{"compound": "Tl2SrF8", "space_group": "#12", "method": "HSE06 hybrid DFT", "theoretical energy band gap [eV]": 4.29}
{"compound": "YTiRh2", "space_group": "#123", "method": "r2SCAN meta-GGA", "theoretical energy band gap [eV]": 0.00}